An O atom (bonded to 1 In and 2 Ga; 2.77 Å from the defect) at an O vacancy with one H 6.0 Å away (charge -1; as H on metal; the missing O was bonded to 1 In and 2 Ga; the metals nearest to the vacant site are In at 2.0 Å, Zn at 2.3 Å, Ga at 2.5 Å, Ga at 3.0 Å and In at 3.1 Å) in a-In–Ga–Zn–O with cation ratio In:Ga:Zn = 2:3:1 was studied in DFT (r2SCAN) (remark: not checked against measurements; a learned potential made the glass; it may ionize in a larger cell; metals trap two of the electrons, and in HSE06 such forms are almost never as stable as charge +1; without the cell's charged background, about 0.2 eV higher per unit of positive charge; with the core hole its sign may differ), where its O 1s binding energy shift in the initial-state approximation, relative to the O mean in the pristine film equals 0.24 eV and its O 1s BE shift (initial state only, same atom, defective minus pristine) equals 0.30 eV.
An O atom (bonded to 4 In; 3.05 Å from the defect) at an O vacancy holding two H (charge 0; as two H on metals; the missing O was bonded to 3 In and 1 Zn; nearest metals In at 2.0 Å, In at 2.1 Å, In at 2.4 Å, Zn at 2.7 Å and In at 3.3 Å) in amorphous ternary oxide containing indium and zinc in a mole ratio of 2 to 1 was studied in DFT (r2SCAN) (remark: not checked against measurements; a learned potential made the glass; with the core hole its sign may differ), where its O 1s binding energy shift in the initial-state approximation, relative to the O mean in the pristine film equals 0.15 eV and its O 1s BE shift (initial state only, same atom, defective minus pristine) equals -0.12 eV.
An O atom (bonded to 1 In and 2 Ga; 3.24 Å from the defect) at interstitial H (charge -1; as H on metal; nearest metals Ga at 1.8 Å, In at 2.0 Å, In at 2.7 Å, Ga at 3.2 Å and In at 3.4 Å) in amorphous ternary oxide containing indium and gallium in a mole ratio of 1 to 2 was studied in DFT (r2SCAN) (remark: not checked against measurements; a learned potential made the glass; usually not the lowest form at this charge; without the cell's charged background, about 0.2 eV higher per unit of positive charge; with the core hole its sign may differ), where its O 1s binding energy shift in the initial-state approximation, relative to the O mean in the pristine film equals -0.64 eV and its O 1s BE shift (initial state only, same atom, defective minus pristine) equals -0.06 eV.